Calculated properties

formula; symmetry; system; theory; remark; result
Mn2Rh3Sb; P-3m1; -; MACE-MPA-0 (machine-learned potential); without LO-TO splitting; maximum zone-center phonon frequency (no LO-TO splitting) 217 1/cm
Pd₁₃Ag₃; #38; neutral Pd vacancy (site 3 of 7), 32-atom host supercell; r2SCAN+SOC; -; electronic DOS in a window of about ±0.4 eV centered on the Fermi energy 1.309 states/eV per atom
VWSn(101) slab; #139; slab thickness = 6.2 Å; DFT-HSE06; -; electronic DOS in a window of about ±0.2 eV centered on the Fermi energy 0.614 states/eV per atom
Ge₂PtS₂Te₂; #12; atomically thin sheet, number of layers: 2; r2SCAN+D3(BJ); -; electron affinity χ 5.07 eV
CaIrP; #198; -; DFT-PBEsol; -; V/N 19.4 Å^3/atom
Na₂AlScTeSe₃; #12; -; DFT-HSE06; -; "average distance from Te to its 6 nearest neighbors 2.884 angstrom; average distance from Se to its 6 nearest neighbors 2.894 angstrom"
CdBe₂Se₂S; #9; -; DFT-r2SCAN; -; average electron effective mass 0.26 m0
Al₂AsSb; #166; -; DFT-HSE06; -; electronic DOS in a window of about ±0.4 eV centered on the Fermi energy 0.295 states/eV per atom
NiAuSn₂; #59; -; SevenNet-l3i5 (machine-learned potential); -; bulk modulus 82 GPa
EuMoO4; I41/a; -; HLE17; -; maximum site-projected spin moment 6.482 μ_B
La₄Ir₄ZnPd₃; #10; -; DFT-r2SCAN; -; bulk modulus 140 GPa
RhPt₅(100) slab; #65; slab thickness = 5.8 Å; PET-MAD-S 1.6 (machine-learned potential); -; surface energy per unit area 2.06 J m⁻²
ScPd₅Zn₄(110) slab; #123; slab thickness = 9.0 Å; SOGGA; doubtful: it includes the strain energy of another functional's geometry; surface energy per unit area 1.35 J m⁻²
TiV₅CrMo; #71; -; PET-OMat-S (machine-learned potential); -; mixing energy relative to TiV₅Mo₂ and TiV₅Cr₂ in the I4/mmm structure 8.957 meV atom⁻¹
Mg₄Sc₅Rh(110) slab; #123; slab thickness = 9.2 Å; DFT-r2SCAN; -; surface energy per unit area 1.17 J m⁻²
Pt₃NiO₈; #166; atomically thin sheet, 1-layer-thick film; r2SCAN+rVV10; -; average electron effective mass 3.86 m0
CaCl₂(101) slab; #136; slab thickness = 6.9 Å; HSEsol; -; electron affinity χ 2.01 eV
CaMg₂Ir(001) slab; #63; slab thickness = 12.0 Å; MACE-MPA-0 (machine-learned potential); -; surface energy per unit area 0.78 J m⁻²
Hf3Rh3Ni2B; P-62m; neutral Hf-on-Rh antisite, 27-atom cell, from the pure elements; BEEF-vdW; doubtful: it includes the strain energy of another functional's geometry; E_form 2.25 eV
MnFePtNi₅; #47; Mo incorporated on the Mn sublattice, sublattice concentration 1/4; PET-OMat-S (machine-learned potential); -; substitution energy E_sub 0.45 eV
β-ZrSi; #63; -; rev-vdW-DF2; -; electronic DOS in a window of about ±0.4 eV centered on the Fermi energy 0.348 states/eV per atom
AgBC₄N₄; #215; -; DD-RSH-CAM; -; "computed largest Eg near the Fermi energy 9.172 eV; computed highest occupied to lowest unoccupied eigenvalue gap 9.172 eV"
Mg₂Hg₂Se₃S; #6; -; PET-OMAD-S (machine-learned potential); -; "polycrystalline transverse sound velocity 1.537 km/s; Debye temperature derived from elastic moduli 173.2 K"
Na₂ZnPH; #11; -; DFT (LDA); -; average electron effective mass 0.54 m0